Calculated properties

Q: What does HSE06-D3(BJ)//r2SCAN+rVV10 with a ωB97M-V cluster correction give for the reaction Si-H* + GaMe3 → Si-GaMe2* + CH4 (ligand exchange on a hydrogen-ended surface) on Si(111), with one H on each top Si atom (1.15 nm² cell) (remark: not checked against measurements)?
A: The barrier height ΔE‡ referenced to the adsorbed reactant state is 1.46 eV, the transition-state energy relative to the separated reactants is 1.01 eV, the reverse energy barrier from the product state before desorption is 2.08 eV and the overall ΔE‡ including the desorption step (greatest rise from any state to any that follows it) is 1.46 eV.

Task: estimate the ωB97M-V//r2SCAN+rVV10 result for the reaction OH* + BuSH → SBu* + H2O (BuSH = butanethiol) on SiOCH model surface of methylated a-SiO<sub>2</sub> (2.8 Si-CH<sub>3</sub>/nm², 1.4 OH/nm²) (cell footprint 1.45 nm²) (remark: r2SCAN+rVV10 missed its lab check on barriers; one patch of a glass that a learned potential made; the slab may have a lower form).
Answer: transition-state energy relative to the adsorbed state 1.82 eV and transition-state energy relative to the separated reactants 1.05 eV